{"compound": "SiFCH3/W(110) adsorption system", "method": "rev-vdW-DF2", "nearest-neighbour Si_ads–W_surf distance [Å]": 2.54, "nearest-neighbour F_ads–W_surf distance [Å]": 2.29, "carbon–hydrogen bond length in the adsorbate [Å]": 1.10, "carbon–silicon bond length in the adsorbate [Å]": 1.88, "silicon–fluorine bond length in the adsorbate [Å]": 1.78}